Simulation summary

At the HISS level, the (010) surface of Ta2SnO6 [C2/m] (7.7 Å film) shows a calculated band gap E_g of 4.1 eV.
At the DFT-HSE06 level, CuCoTiSe4 [Imma] shows a formation energy from the elements of -0.7 eV atom⁻¹.
According to r2SCAN+rVV10, a (101) slab of Ti2RuNi2Al5 [P4/mmm, No. 123] (5.7 Å thick film) has a work function Φ of 4.0 eV.
At the DFT-PBEsol level, a (001) film of BaY3Ru (about 13 Å thick (on the ordered crystal's own axes), with Ca for the outermost Ba) shows an average nearest-neighbor distance ⟨d_NN⟩ of 2.881 Å, an out-of-plane distance between the outermost atoms of 10.72 Å and a d_NN between a substituted site and the rest of the film of 3.674 Å.